Simulation summary

rev-vdW-DF2 predicts that the (110) surface plane of VIr2Zn in P4/mmm (5.9 Å thick layer) (remark: doubtful) has a DOS within ~0.2 eV of EF of 0.863 states/eV per atom.
DFT (LDA) gives the (11-20) surface plane of BaAuGe in P-6m2 (11.1 Å thick layer) a DOS within ~0.2 eV of EF of 0.796 states/eV per atom.
DFT-HSE06 predicts that Nb6MoRu in I4/mmm has a DOS within ~0.2 eV of EF of 0.547 states/eV per atom.
DFT-HSE06 gives the (100) surface plane of Ir2CuO6 in P4_2/mnm (6.7 Å thick layer) a DOS within ~0.2 eV of EF of 0.085 states/eV per atom.
DFT-r2SCAN predicts that the (110) surface plane of Rh2NiAl3 in P4/mmm (4.2 Å thick layer) has a DOS within ~0.2 eV of EF of 0.563 states/eV per atom.
DFT-PBEsol gives hexagonal nickel nitride a DOS within ~0.2 eV of EF of 0.597 states/eV per atom.
DFT-PBEsol gives the (100) surface plane of Ca3Ag2 in P4/mbm (12.0 Å thick layer) a DOS within ~0.2 eV of EF of 0.653 states/eV per atom.
DFT-HSE06 predicts that the (10-10) surface of TaWN in P31m (13.5 Å film) has a DOS within ~0.2 eV of EF of 0.399 states/eV per atom.
DFT-HSE06 gives a (010) film of Ca6Pt5Ag (about 7 Å thick ({110} on the underlying cubic axes), with Mg for the outermost Ca) (remark: doubtful) a DOS within ~0.2 eV of EF of 0.295 states/eV per atom.
DFT-HSE06 gives the (010) surface plane of IrNi5 in Cm (6.4 Å thick layer) a DOS within ~0.2 eV of EF of 0.178 states/eV per atom, a near-EF spin polarization of 13.85 % and a maximum spin magnetic moment on a single atom of 1.143 μ_B.
WC predicts that Ta2WMn in P4/mmm has a DOS within ~0.2 eV of EF of 0.578 states/eV per atom and a ⟨vF⟩ of 5.065 10⁵ m/s.
DFT-PBEsol gives the (100) surface plane of Au3Cu in I4/mmm (9.9 Å thick layer) a DOS within ~0.2 eV of EF of 0.261 states/eV per atom.
rVV10 predicts that the (0001) surface of Ti3Mo2 in R-3m (18.3 Å film) has a DOS within ~0.2 eV of EF of 1.277 states/eV per atom.
DFT-HSE06 predicts that CsCl-type LuCd in Pm-3m has a DOS within ~0.2 eV of EF of 0.537 states/eV per atom and a ⟨vF⟩ of 7.027 10⁵ m/s.
DFT-PBEsol predicts that the (100) surface plane of CoAgAl2 in I-4m2 (9.1 Å thick layer) (remark: doubtful) has a DOS within ~0.2 eV of EF of 0.620 states/eV per atom.
MGGAC gives CaPdNiAl5 in Imm2 a DOS within ~0.2 eV of EF of 0.300 states/eV per atom.
DFT-r2SCAN predicts that the (10-10) surface of ScCuGe in P-62m (22.3 Å film) has a DOS within ~0.2 eV of EF of 0.218 states/eV per atom.
DFT-PBEsol predicts that Sc2TiRh3 in P4/mmm has a DOS within ~0.2 eV of EF of 0.710 states/eV per atom.
DFT-PBEsol gives Ni5Ga4Al in P4/mmm a DOS within ~0.2 eV of EF of 0.410 states/eV per atom, a G_Hill of 54.59 GPa, a Young's modulus (Voigt–Reuss–Hill average) of 148.4 GPa, a C11 of 201.4 GPa, a C12 of 164.3 GPa and a C13 of 161.6 GPa.
DFT-HSE06 predicts that the (110) surface of Ti6C3N2 in C2/m (4.3 Å film) has a DOS within ~0.2 eV of EF of 0.371 states/eV per atom.
optB88-vdW gives the (110) surface plane of TiPtCuAl in F-43m (8.6 Å thick layer) a DOS within ~0.2 eV of EF of 0.622 states/eV per atom.
DFT-HSE06 gives a (110) film of ScIrGa2 (thickness: approx. 8 Å, indexing: ordered cell, substitution: Y for outermost Sc) a DOS within ~0.2 eV of EF of 0.461 states/eV per atom.
mBEEF predicts that Nb2Pd in Fmmm has a DOS within ~0.2 eV of EF of 0.697 states/eV per atom and a ⟨vF⟩ of 5.216 10⁵ m/s.
TM gives the (10-10) surface plane of Mg3PtPd2Ga3 in P-62m (12.0 Å thick layer) (remark: doubtful) a DOS within ~0.2 eV of EF of 0.432 states/eV per atom.
HSEsol gives the (100) surface plane of ScNiCu in Cmcm (5.9 Å thick layer) a DOS within ~0.2 eV of EF of 0.433 states/eV per atom.
DFT-r2SCAN predicts that the (100) surface plane of MoCo3 in Pmmn (6.0 Å thick layer) (remark: doubtful) has a DOS within ~0.2 eV of EF of 0.896 states/eV per atom, a near-EF spin polarization of -17.91 % and a maximum spin magnetic moment on a single atom of 1.450 μ_B.
DFT-PBEsol gives the (100) surface plane of Ir3Zn in Imm2 (5.4 Å thick layer) a DOS within ~0.2 eV of EF of 1.145 states/eV per atom.
HISS gives the (100) surface plane of LaIr2GeSi in I4mm (4.1 Å thick layer) a DOS within ~0.2 eV of EF of 0.427 states/eV per atom.
r2SCAN+rVV10 predicts that the (001) surface plane of Ti5O2 in C2/c (13.4 Å thick layer) has a DOS within ~0.2 eV of EF of 0.679 states/eV per atom.
mTASK gives Pt2Pd7 in P-62m a DOS within ~0.2 eV of EF of 1.858 states/eV per atom.
DFT-PBEsol predicts that a (0001) film of Au8AgZn6 (thickness: approx. 11 Å, indexing: ordered cell, substitution: Pd for outermost Au) (remark: doubtful) has a DOS within ~0.2 eV of EF of 0.368 states/eV per atom.
DFT-HSE06 predicts that Sr4Ag in I4/m has a DOS within ~0.2 eV of EF of 0.981 states/eV per atom.